- Bi3SbTe6, sheet: HSE06@PBE VBM depth below vacuum 5.44 eV